Simulation summary

crystal  space group  method  remark  result
orthorhombic CaHfS3  Cmcm  DFT (PBEsol)  -  magnetization M 0.0 μB per atom
Ge3SeS2  P3m1  r2SCAN meta-GGA  -  magnetization M 0.0 μB per atom
trigonal Li2TiBr6  P-31m  r2SCAN+rVV10  -  atomic volume 24 Å3/atom
monoclinic AgMgF5  C2/c  r2SCAN meta-GGA  -  calculated Kane energy parameter of the lowest vertical band-to-band transition 0.04 eV
cubic LiBaScF6  F-43m  r2SCAN meta-GGA  without LO-TO splitting  highest Γ-point phonon frequency 534 cm⁻¹
tetragonal HfMo2O8  I-4m2  r2SCAN meta-GGA  -  atomic volume 14 Å3/atom
cubic Cs3InF6  Fm-3m  r2SCAN meta-GGA  -  atomic volume 23 Å3/atom
Y2CI2  P-3m1  HSE06+D3  -  enthalpy of formation -1.2 eV atom⁻¹